Calculations on hcp cobalt metal (space group P63/mmc, No. 194) with r2SCAN yield a crystallographic density D_x of 9.23 g/cm3, a formation energy ΔE_cp relative to the most competing phases of 42 meV/atom, an energy of cohesion of 4.67 eV atom⁻¹ and a Fermi-level density of states of 0.79 per eV per atom. Experimentally, it has a density of 8.9 g/cm³ (α, hexagonal) and a cohesive energy of 4.44 eV per atom (heat of atomization).